| compound | space group | theory | remark | result |
|---|---|---|---|---|
| SrHF | P4/nmm | PET-MAD-S 1.6 (machine-learned potential) | - | volume per atom 16 A^3/atom |
| PdNi7 | P4/mmm, tetragonal | HISS | doubtful: the cell isn't fully relaxed | electronic DOS in a window of about ±0.4 eV centered on the Fermi energy 0.408 states/eV per atom; spin polarization around the Fermi energy -53.08 %; largest local spin magnetic moment μ_spin 1.216 μ_B |